## reduced-density amorphous InGaZnO<sub>4</sub> (ρ = 5.24 g cm⁻³), O atom (neighbours Zn at 1.90 Å (which has 4 O), In at 2.04 Å (4 O), In at 2.15 Å (5 O); 2.36 Å from the defect) at an O vacancy with one H 4.1 Å away (charge 0; as H on metal; the missing O was bonded to 2 In and 1 Zn; the metals nearest to the vacant site are In at 1.8 Å, In at 1.9 Å, Zn at 2.2 Å, Zn at 2.5 Å and In at 3.5 Å)
r2SCAN results
remark: not checked against measurements; a learned potential made the glass; this form is never the stable one in HSE06
isotropic ¹⁷O hyperfine coupling: -41.1 MHz
principal ¹⁷O hyperfine value (smallest in size): -25.1 MHz
principal ¹⁷O hyperfine value (middle in size): -25.3 MHz
principal ¹⁷O hyperfine value (largest in size): -72.8 MHz